Calculated properties

rev-vdW-DF2 run on bare Cu(100), ordered monolayer of the phosphonic acid C10H6F17O3P (R-PO(OH)2 → RPO3* + H2, R = 1H,1H,2H,2H-perfluorodecyl), 2.63 molecules per nm², 1 per cell (remark: this kind of calculation missed its lab check; such changes were mostly too negative) finished: ΔWF upon coating = 1.57 eV
BEEF-vdW on rev-vdW-DF2 geometries run on (0001)-oriented α-Al2O3 with a hydroxylated surface (15.3 bridging OH sites/nm²), ordered monolayer of the aminosilane C22H49NSi (O-H* + R-SiMe2(NMe2) → O-SiMe2R* + HNMe2, R = octadecyl), 2.04 molecules/nm², 2 per cell (remark: this kind of calculation missed its lab check; such changes were mostly too negative) finished: work function change upon coating (vacuum level shift, no band bending) = 0.37 eV